With DFT (PBE), we obtain for a neutral H interstitial defect in In3AlGa2P3As3 (P31m, #157) (relative to the pure elements, supercell of 36 atoms) (remark: doubtful) a formation energy E_f of 1.27 eV.

Calculations on a neutral S vacancy (site 1 of 3) in Cd4S3Se (P3m1) (32-atom cell, from the pure elements) with MACE-MPA-0 (machine-learned potential) yield a formation energy E_f of 2.58 eV.

Calculations on a neutral N interstitial defect in C15b ZrCu5 (24-atom supercell, Zr-rich conditions) with PET-OMAD-S (machine-learned potential) yield a formation energy E_f of 0.64 eV.

With r2SCAN meta-GGA, we obtain for neutral Ge on the Si site (4-fold site) in Ge3Si3N8 (R-3m, #166) (relative to the pure elements, supercell of 28 atoms) a formation energy E_f of 2.12 eV.